Computed values

cesium sodium palladium selenide (CsNaPdSe2) [No. 44] by MACE-MPA-0 (machine-learned potential) (remark: without LO-TO splitting) => highest-frequency Γ mode without LO–TO splitting 212 cm⁻¹
Hf-Sn-Bi compound Hf6SnBi2 [No. 189] by GGA-PBEsol => volume per atom 22.3 Å^3/atom
Pb2RuBiO6 [Fm-3m] by HSE03 => computed band gap Eg 0.57 eV
TaCu2LiSeS3 [No. 5] by MACE-MPA-0 (machine-learned potential) => volume per atom 24.4 Å^3/atom